{"formula": "rhombohedral Zn4MgS4Se", "sg": "R3m, #160", "case": "neutral fluorine interstitial defect (F(i)), supercell of 30 atoms", "xc": "r²SCAN", "largest shift of a host atom [Å]": 0.317}
{"formula": "rhombohedral ordered In0.5Al0.5Sb", "sg": "R3m, #160", "case": "neutral indium interstitial (In(i)), supercell of 28 atoms", "xc": "r²SCAN", "largest shift of a host atom [Å]": 0.285}
{"formula": "tetragonal tin monoxide", "case": "neutral tin interstitial (Sn(i)), supercell of 32 atoms", "xc": "r2SCAN+rVV10", "largest shift of a host atom [Å]": 0.950}
{"formula": "trigonal Zr2HfN3", "sg": "P-3m1, #164", "case": "neutral nitrogen interstitial (N(i)), supercell of 24 atoms", "xc": "PBEsol", "largest shift of a host atom [Å]": 0.303}
{"formula": "monoclinic ordered Hf0.5Ti0.5N", "sg": "P2/m, #10", "case": "neutral hydrogen interstitial defect (H(i)), supercell of 24 atoms", "xc": "PBEsol", "largest shift of a host atom [Å]": 0.127}
{"formula": "tetragonal B2AsSb", "sg": "P-4m2, #115", "case": "neutral oxygen interstitial defect (O(i)), supercell of 32 atoms", "xc": "PBE", "largest shift of a host atom [Å]": 0.483}
{"formula": "cubic hafnium", "sg": "Fm-3m, #225", "case": "neutral carbon interstitial defect (C(i)), supercell of 27 atoms", "xc": "PBE", "largest shift of a host atom [Å]": 0.050}
{"formula": "triclinic Ga7As3Sb4", "sg": "P1, #1", "case": "neutral fluorine interstitial defect (F(i)), supercell of 28 atoms", "xc": "r²SCAN", "largest shift of a host atom [Å]": 0.308}